First-principles data

formula  system  functional  remark  heat of reaction at 298 K (ΔH) [eV]
the reaction 1/2 [Cu(Me-amd)]2(g) + 1/2 Al(CH3)3(g) → Cu(s) + 1/2 Al(Me-amd)(CH3)2(g) + 1/2 HMe-amd(g) + 1/4 C2H4(g)  HMe-amd: N,N'-dimethylacetamidine, Me-amd: N,N'-dimethylacetamidinate  ωB97M-V with measured sublimation enthalpies  this method missed its lab check  -1.09
the reaction PtF6(g) + 3 N2H4(g) → Pt(s) + 3 NHNH(g) + 6 HF(g)  -  ωB97M(2) with measured sublimation enthalpies  the same calculation in ωB97M-V missed its lab check  -7.33
the reaction Ni(iPr-dad)2(g) + 12 NH3(g) → Ni(s) + 16 HCN(g) + 26 H2(g)  iPr-dad: 1,4-diisopropyl-1,4-diazabutadiene  ωB97M(2) with measured sublimation enthalpies  the same calculation in ωB97M-V missed its lab check  28.48
reaction Rh(acac)(cod)(g) + 67/2 O3(g) → Rh(s) + 13 CO2(g) + 67/2 O2(g) + 19/2 H2O(g)  acac: acetylacetonate, cod: 1,5-cyclooctadiene  ωB97M(2) with measured sublimation enthalpies  the same calculation in ωB97M-V missed its lab check  -134.52
reaction Mo(C6H6)2(g) + Si2H6(g) → MoSi2(s) + C6H6(g) + 3 C2H2(g) + 3 H2(g)  -  ωB97M-V with measured sublimation enthalpies and rev-vdW-DF2's formation energy of the solid  this method missed its lab check  2.45
reaction Ir(CH2CHCH2)(CO)3(g) + 7/4 O2(g) → Ir(s) + CH2CCH2(g) + 3 CO2(g) + 1/2 H2O(g)  -  ωB97M(2) with measured sublimation enthalpies  the same calculation in ωB97M-V missed its lab check  -6.73